Calculated properties

We ran HSE06 hybrid DFT on the Ru<sub>i</sub> defect in zircon-type HfSiO<sub>4</sub> (remark: a lower state may be missing; less sure for a partly filled d or f shell; the carriers may be the host's own; a charge may not be stable; the host's gap may be too narrow; this method missed its lab check) and found that its ε(4-/2-) − E<sub>v</sub> is 6.71 eV and its E<sub>c</sub> − ε(4-/2-) is 0.51 eV.
We ran ωB97M-V/SMD//B3LYP-D4 on the third transition state in the aqueous cleavage of the Si-Ge bond of SiH(GeH3)(SiH3)-GeH3 (a cluster model of SiGe) by water (3 further explicit waters, in pure water, associative path; at this point: 2 H transfers) and found that its IAO atomic charge at the Si centre is 0.72 e and its IAO charge on the leaving Ge is -0.11 e.
We ran DFT (PBEsol) on SrTiO<sub>3</sub> (perovskite, 4 f.u. cell, 1 Hf in place of Ti) ((111)-oriented P1 film, misfit strain u<sub>m</sub> = 0%, pseudocubic lattice vectors ordered a ≤ b ≤ c) (remark: not checked against measurements; for one orientation of the dopants) and found that its unit cell parameter a is 3.931 Å, its unit-cell dimension b is 3.932 Å, its cell parameter along the c axis is 3.966 Å, its V/f.u. is 61.29 Å³, its mean metal–anion–metal bridging angle between octahedra is 166.1 ° and its maximum deviation of the cell angles from 90° is 0.3 °.
We ran DD-RSH-CAM on the Li<sub>i</sub> defect in α-Al<sub>2</sub>O<sub>3</sub> [R-3c, #167] and found that its Li–O nearest-neighbour bond length for charge +1 is 1.92 Å.
We ran r²SCAN+rVV10 on the reaction NH3(g) → NH2* + H* (dissociative adsorption; NH2 goes to the Ga atom and H to the N atom) at two bonded surface atoms (bare Ga and bare N) on bare GaN (10-10) slab subjected to −3.0% in-plane strain (1.24 nm² supercell) and found that its Bader charge of the reacting Ga atom at the transition state is 1.70 e and its Bader charge of the reacting H atom at the transition state is 0.50 e.
We ran HSE06 hybrid DFT on interstitial hydrogen near the interfaces of SiO<sub>2</sub> with the two polar faces of GaN (in GaN, 5.0 Å from the Ga-face GaN(0001)/SiO<sub>2</sub> interface (no. 1), bonded to 1 N for q = +1 and 3 Ga for q = -1) (remark: one site in one model) and found that its net spin polarization N↑ − N↓ in charge state +1 is 0.00 μ_B, its H–N bond length, the shortest bond of the H atom, in charge state +1 is 1.009 Å and its intrinsic atomic orbital charge, H atom, q = +1 is 0.25 e.
When the reaction Co(EtCp)2* → Co(cyclo[C(CHCH3)CHCHCHCH])(EtCp)* + H* on Co(0001) is calculated with RPBE//rev-vdW-DF2 (remark: this method puts whole depositions too far uphill), the reaction energy E<sub>rxn</sub>, non-interacting separate adsorbates is 1.00 eV.
We ran r²SCAN+rVV10 on hydroxylated bixbyite In<sub>2</sub>O<sub>3</sub>(111) (3.4 bridging OH/nm²) after adsorption of 0.6 HF/nm² (1.78 nm² supercell) and found that its valence band maximum of the slab's upper half relative to vacuum is -6.10 eV and its LUMO level of the upper half of the slab relative to vacuum is -4.35 eV.
When the gas-phase dissociation Nb(vinyl)Cl4 → Nb(vinyl)Cl3 + Cl is calculated with r²SCAN-D4//ωB97X-D3(BJ) (remark: not checked against measurements), the energy required to break the bond at T = 0 K is 3.32 eV.
When the reaction N-H* + Hf(NO3)4 → N-Hf(NO3)3* + HNO3 on AlN(0001) fully covered by NH<sub>2</sub> and NH<sub>3</sub> in a 3:1 ratio, one per top Al site (surface cell area 1.00 nm²) is calculated with HSE06-D3(BJ)//r²SCAN+rVV10 (remark: r2SCAN+rVV10 missed its lab check on barriers; a higher saddle may lie on the way; the polar slab has an unscreened field), the apparent activation energy relative to the separated reactants is 1.23 eV.
When the gas-phase dissociation Ni(CO)3(py)⁺ → Ni(CO)3⁺ + pyridine (py: pyridine) is calculated with ωB97M-V//ωB97X-D3(BJ) (remark: not checked against measurements; far from the other functionals; the double hybrid and the other functionals disagree), the ΔE<sub>diss</sub>(0 K) is 1.81 eV.
We ran DFT (PBEsol) on Mn at the Σ5 [001] symmetric tilt grain boundary with (210) boundary plane in fcc Cu (boundary loaded with 1.17 solute atoms per nm²) (remark: the same calculation in r2SCAN missed its lab check) and found that its energy change on moving the solute from its most stable bulk Cu site to the most stable segregation site (negative if bound) is -0.17 eV.
When scission of surface-bound CH<sub>2</sub>NCC into surface-bound CH<sub>2</sub> and CCN on the Ni/Si termination of NiSi(111) is calculated with RPBE//rev-vdW-DF2 (remark: not checked against measurements), the reaction energy E<sub>rxn</sub>, non-interacting separate adsorbates is -0.81 eV.
We ran DFT (PBEsol) on the Ir vacancy at the 1/2⟨110⟩ 60° dislocation in Ir [Fm-3m] (Burgers vector 1/2⟨110⟩, line along ⟨110⟩, glide plane (111), one defect per 8.1 Å of line) and found that its distance from the dislocation core center to the most stable site is 4.0 Å and its excess Voronoi cell volume at its preferred segregation site in the solute-free core is -2.1 %.
When the Os<sub>Hf</sub> defect in baddeleyite-type HfO<sub>2</sub> (ground-state structure at each charge state q) is calculated with r2SCAN meta-GGA (remark: not checked against measurements), the Ω<sub>rel</sub> for q = -1 with E<sub>F</sub> at the valence-band maximum is 1.8 Å³ and the relaxation volume in charge state -1 with the Fermi level at the conduction band minimum is 0.9 Å³.
We ran r2SCAN meta-GGA on the O<sub>N</sub> defect in monoclinic GaAl<sub>7</sub>N<sub>8</sub> [Cm, #8] (ordered alloy, Wyckoff 4b, NN: 3 Al + 1 Ga, d<sub>avg</sub> = 1.90 Å) (remark: this charge state isn't settled) and found that its O–Al nearest-neighbour bond length for charge 0 is 1.82 Å, its magnitude of the O displacement from its lattice site for defect charge 0 is 0.47 Å, its O–Al nearest-neighbour bond length for charge -1 is 1.76 Å and its magnitude of the O displacement from its lattice site for defect charge -1 is 0.82 Å.
When a Ga atom (neighbours O at 1.82, 1.85, 1.91 and 1.92 Å; nearest metal Zn at 2.96 Å) in a-In–Ga–Zn–O with cation ratio In:Ga:Zn = 1:1:4 (sample 3, generated by quenching, no defect introduced) is calculated with LAK ΔSCF on r²SCAN geometries (remark: not checked against measurements; a learned potential made the glass), the gallium 2p core-level binding energy minus its mean value in the film without defects is 0.15 eV.
When the reaction Sc* + pyridine(g) → Sc(py)* (py = pyridine) at a top Sc atom (originally bonded to 5 F) on ScF<sub>3</sub>(100) at its fivefold site (1.62 nm² supercell) is calculated with RPBE//r²SCAN+rVV10 (remark: not checked against measurements), the energy of reaction for ligand uptake is -0.93 eV.
We ran HSE06 hybrid DFT on the N-for-O substitution in amorphous Ga-Zn oxide with 1 Ga to every 1 Zn (O site originally coordinated by two Ga (1.92, 1.96 Å) and two Zn (2.00, 2.21 Å), Fermi level at the CBM, relative to ½N<sub>2</sub> and ½O<sub>2</sub>) (remark: a learned potential made the glass; not checked against measurements, and a related check on crystals missed; a single hole may be bound too weakly; one site in one model) and found that its formation energy at charge 0 is 4.86 eV.
We ran LC-ωPBE-D3(BJ)/SMD//B3LYP-D4 on the aqueous cleavage of the Si-Ge bond of SiH2(OH)-Ge(SiH3)3 (a cluster model of SiGe) by HF2⁻ (3 further explicit waters, etchant at 1 mol/L, associative path) (remark: this method missed its lab check) and found that its ΔG(separated reactants → reactant complex) at 25 °C is 15.7 kJ mol⁻¹, its free-energy difference at 25 °C (first intermediate, an adduct, minus separated reactants) is 31.4 kJ mol⁻¹, its relative free energy of the bond-cleaved second intermediate bearing a new group on its center (25 °C, sum of isolated reactants set to zero) is 25.9 kJ mol⁻¹, its ΔG(TS3, H transfer) vs. separated reactants at 25 °C is 34.8 kJ mol⁻¹ and its G<sub>rel</sub> of the product complex (25 °C, reference: infinitely separated reactants) is -66.8 kJ mol⁻¹.
We ran r²SCAN ΔSCF on r²SCAN+rVV10 geometries on an O atom (in C5MoO5; bonded to C; 5.4 Å above the adsorbate-free surface's top heavy atom) of the adsorbed product of the step Mo(CO)6 → Mo(CO)5* + CO on (0001) surface of β-Si<sub>3</sub>N<sub>4</sub> with NH<sub>2</sub> and NH coverages of 6.0 and 6.0 nm⁻² (at a coverage of 0.67/nm²) (remark: not checked against measurements; the product may have lower forms) and found that its core-level O 1s binding-energy shift (relative to O bonded to C in gaseous hexacarbonylmolybdenum) is -3.14 eV, its initial-state part of the O 1s shift (relative to O bonded to C in gaseous hexacarbonylmolybdenum) is -2.31 eV and its final-state (screening) part of the O 1s shift (relative to O bonded to C in gaseous hexacarbonylmolybdenum) is -0.83 eV.
We ran optB88-vdW//rev-vdW-DF2 on ring opening of adsorbed cyclo[C(C)CHCHCHCH] to CHCHCHCHCC* on Mo(110) (remark: not checked against measurements) and found that its reaction energy E<sub>rxn</sub>, non-interacting separate adsorbates is -0.52 eV.
We ran transition-state theory on r²SCAN+rVV10 on Mo(CO)6 adsorbed on a full inhibitor layer of thiophene (bound by thiophene → C4H4S*; 2.7 per nm²), less one molecule per cell, on bare W(110) (1.48 nm² cell, gas at 10 Pa) (remark: not checked against measurements; with estimated vibrations) and found that its base-10 logarithm of the equilibrium fractional coverage of the intact adsorbate at 250 °C, without reactions is -7.4.
We ran r2SCAN meta-GGA on an In atom (bonded to 6 O at 2.08 to 2.33 Å) in amorphous InGaZnO4 (cooled at 3 K/ps) (defect-free, quenched sample 3) (remark: such values missed their lab check, which had only other elements; a learned potential made the glass) and found that its ¹¹⁵In quadrupolar coupling constant C_Q is 153 MHz and its EFG asymmetry parameter η is 0.67.
When the reaction Ge2H6(g) → GeH3* + GeH3* (dissociative adsorption) at the two atoms of one dimer (bare Si and bare Si) on otherwise Br-covered Si(001)-2×1 (2.36 nm² cell) is calculated with transition-state theory on r²SCAN+rVV10 (remark: this method missed its lab check on barriers; a lower path may exist), the base-10 logarithm of the rate constant (s⁻¹) at 800 °C, with the adsorbed state as the initial state is 9.1 and the base-10 logarithm of the rate constant (s⁻¹) at 1000 °C, with the adsorbed state as the initial state is 9.6.
When the reaction Mg* + 2 Cl* + H2(g) → Mg vacancy + MgHCl(g) + HCl(g) at a top Mg atom (originally bonded to 5 Cl) on MgCl<sub>2</sub>(10-14) (1.56 nm² supercell) is calculated with HSE06-D3(BJ)//r²SCAN+rVV10 (remark: r2SCAN+rVV10 missed its lab check on which materials etch), the ΔE<sub>overall</sub> per atom removed is 5.26 eV.
When a Ga atom (bonded to 5 O at 1.81 to 2.10 Å) in amorphous Ga-Zn-O with Ga:Zn = 5:1 (sample 2, generated by quenching, no defect introduced) is calculated with r2SCAN meta-GGA (remark: such values missed their lab check; a learned potential made the glass), the ⁷¹Ga QCC (C_Q) is -18.8 MHz and the EFG asymmetry parameter η is 0.36.
We ran HSE06-D3(BJ)//r²SCAN+rVV10 on the reaction O-H* + HfCp(OMe)3 → O-Hf(C5H5)(OMe)2* + MeOH (HfCp(OMe)3 = (cyclopentadienyl)trimethoxohafnium) at a full inhibitor layer of (dimethylamino)trimethylsilane (bound by SiMe3(NMe2) + H* → SiC3H9* + C2H7N; 2.8 per nm²), less one molecule per cell, on a-SiO<sub>2</sub> (4.1 OH/nm²) (surface cell area 1.45 nm²) (remark: not checked against measurements; one patch of a glass that a learned potential made; the slab has a lower form) and found that its apparent activation energy relative to the separated reactants is -0.58 eV, its transition-state energy relative to the adsorbed state is 0.19 eV, its ΔE<sub>TS</sub>, inhibited minus uninhibited surface, each at its best site is 0.59 eV, its energy of the adsorbed products relative to the separated reactants is -1.17 eV and its reaction energy from the separated reactants to the separated products is -0.63 eV.
When H interstitial in amorphous In-Ga-Zn-O (In:Ga:Zn = 4:1:1) (charge state -1, OH group bound to Zn (1.98 Å) and In (2.17 Å) through O, H···O distance to the next O 2.1 Å) is calculated with r2SCAN meta-GGA (remark: a learned potential made the glass; this method's wavenumbers just missed their lab check), the harmonic O-H stretching frequency is 3700 cm-1, the O-H bond length is 0.968 Å and the Bader net charge on hydrogen is 0.57 e.
When the reaction O-H* + MoO2Cl2 → O-MoOCl2(OH)* on a-TiO<sub>2</sub> (4.1 OH/nm²) (lateral cell area 1.46 nm², under 10 Pa of gas) is calculated with transition-state theory on rev-vdW-DF2//r²SCAN+rVV10 (remark: this method missed its lab check on sticking probabilities; a lower path may exist; one patch of a glass that a learned potential made; with estimated vibrations), the log10 k<sub>fwd</sub> (k<sub>fwd</sub> in s⁻¹, adsorbed reactant) at 250 °C is 2.6.
When CH<sub>3</sub>CHCH<sub>2</sub>(ads) → CH<sub>3</sub>CHCH(ads) + H(ads) on TiN(100) with mixed N/Ti termination is calculated with harmonic transition-state theory on RPBE//rev-vdW-DF2 (remark: the reactant is unbound in this method, so this means little), the log10 k<sub>f</sub>(200 °C) in s⁻¹ is 0.2, the log10 k<sub>f</sub>(300 °C) in s⁻¹ is 2.4 and the log10 k<sub>f</sub>(400 °C) in s⁻¹ is 4.0.
When interstitial H in amorphous In-Zn-O with an In/Zn atomic ratio of 2/1 (averaged over sites) is calculated with HISS + transition-state theory with r²SCAN prefactors (remark: a learned potential made the glass; not checked against measurements; in r2SCAN it would probably ionise first at some sites; a larger cell would probably lower r2SCAN's barrier at some sites), the log10 k<sub>hop</sub>(100 °C) in s⁻¹, minimum-E<sub>a</sub> H migration between metal cations, defect charge -1 is -1.2, the log10 k<sub>hop</sub>(250 °C) in s⁻¹, minimum-E<sub>a</sub> H migration between metal cations, defect charge -1 is 2.9 and the log10 k<sub>hop</sub>(400 °C) in s⁻¹, minimum-E<sub>a</sub> H migration between metal cations, defect charge -1 is 5.2.